{"compound": "Fr₂O", "space_group": "R3̄m", "method": "r2SCAN+rVV10", "distance to the next valence band [eV]": 0.10}
{"compound": "Ag₃AsF₆I₂", "space_group": "C2/m", "method": "r2SCAN+rVV10", "distance to the next valence band [eV]": 0.59}
{"compound": "ErSc2In3Se6", "space_group": "C2/m", "method": "r2SCAN+rVV10", "distance to the next valence band [eV]": 1.52}
{"compound": "CuF₂Na", "space_group": "R3̄m", "method": "r2SCAN", "distance to the next valence band [eV]": 0.64}
{"compound": "Br₆CsDySr", "space_group": "P3̄1c", "method": "r2SCAN+rVV10", "distance to the next valence band [eV]": 0.00}
{"compound": "C₁₈H₁₀F₆", "space_group": "P1̄", "method": "r2SCAN+rVV10", "distance to the next valence band [eV]": 1.41}
{"compound": "CH7NO", "space_group": "Pbca", "method": "r2SCAN+rVV10", "distance to the next valence band [eV]": 0.00}
{"compound": "BaCaZnP2", "space_group": "Cmc21", "method": "r2SCAN+rVV10", "distance to the next valence band [eV]": 0.01}
{"compound": "LaTb₂Te₆Tl₃", "space_group": "C2/m", "method": "r2SCAN+rVV10", "distance to the next valence band [eV]": 0.88}
{"compound": "Ca₂H₅Rh", "space_group": "I4mm", "method": "r2SCAN", "distance to the next valence band [eV]": 2.13}
{"compound": "LiNbRhIn", "space_group": "F-43m", "method": "r2SCAN", "distance to the next valence band [eV]": 1.74}
{"compound": "Fr6PoO6", "space_group": "R-3", "method": "r2SCAN+rVV10", "distance to the next valence band [eV]": 0.00}
{"compound": "CsCuS₂SeZr", "space_group": "Cmcm", "method": "r2SCAN+rVV10", "distance to the next valence band [eV]": 0.31}
{"compound": "Li₂O₆PtTe", "space_group": "Pnn2", "method": "r2SCAN", "distance to the next valence band [eV]": 0.00}
{"compound": "ErF₅Tl₂", "space_group": "Immm", "method": "r2SCAN", "distance to the next valence band [eV]": 0.51}
{"compound": "K2GeSe3", "space_group": "C2/m", "method": "r2SCAN+rVV10", "distance to the next valence band [eV]": 0.00}